[PBEsol] magnesium hafnate (No. 161): εs = 16.5